Simulation summary

## free-standing β-Ga2O3 (001) slab (C2/m phase) with 4 cation layers, indexed with a = 12.2 Å, b = 3.0 Å, c = 5.8 Å, no adsorbates
one-shot HSE06 on r2SCAN+rVV10 orbitals and geometries results
remark: not checked against measurements; it may have no barrier to the lower form; only metastable; the k-mesh can miss a band edge
EEA from the bulk CB edge on the high-vacuum-level side of the film: 6.21 eV
bulk-referenced electron affinity (lower-vacuum-level side): 4.79 eV